{"formula": "MnRbCsI6", "sg": "F-43m", "xc": "r2SCAN", "Voigt–Reuss–Hill shear modulus [GPa]": 3.35, "VRH Young's modulus [GPa]": 9.18, "maximum local spin moment [Bohr magnetons]": 3.707, "Rb2MnI6–Cs2MnI6 mixing energy (Fm-3m endmembers as reference) [meV per atom]": 0.871, "Poisson's ratio ν_H in the Hill approximation": 0.370}
{"formula": "hcp Fe", "sg": "P63/mmc", "case": "Be substituting for Fe, 1 in 36", "xc": "r2SCAN", "near-Fermi-level density of states (DOS, window half-width ≈ 0.4 eV) [states/eV per atom]": 0.929, "spin polarisation of the electronic states near the Fermi level [%]": -69.80, "total magnetization of the cell [Bohr magnetons]": 95.27, "maximum local spin moment [Bohr magnetons]": 2.868}
{"formula": "InPd3As", "sg": "P1", "case": "In-site Ag (AgIn) (site 1 of 2), 1/6 substitution", "xc": "PBEsol", "lattice parameter a [angstrom]": 4.177, "b-axis length [angstrom]": 5.540, "length of lattice vector c [angstrom]": 7.538, "average distance from the impurity site to the 11 nearest atoms [angstrom]": 2.826, "lattice volume change on a per-atom basis [%]": -0.721}
{"formula": "Mo2V3", "sg": "R-3m", "case": "(11-20) face, thickness t = 8.5 Å", "xc": "HISS", "vacuum work function [eV]": 4.70}